Within HSE03+SOC, ordered CsK0.5Rb0.5Te [P-4m2] is found to have a calculated E_g of 2.2 eV.
intermetallic TaIr2Cu [Immm] was studied in PBEsol, where its V/N equals 14 Å³ per atom.